Computed values

When the reaction Si-CH3 + NH3 → Si-NH2 + CH4 of one molecule with one Si-CH3 bond in hydrogenated amorphous silicon carbon nitride (SiCN:H) with 39 at.% H (model composition Si36N22C28H54) (at one 1.85 Å bond picked for a low product, with the attacked Si bonded to 2 N and 2 C, and the leaving C to 3 H and 1 Si at angles of 108°, 110° and 114° to the bond, at the transition state) is calculated with r2SCAN+rVV10 (remark: the glass is a bond-switching model), the net Bader charge of the silicon atom under attack is 2.96 e, the AIM charge on the departing carbon atom is -0.42 e, the Bader charge of the nitrogen from the molecule is -1.51 e and the net Bader charge on the transferring H is 0.45 e.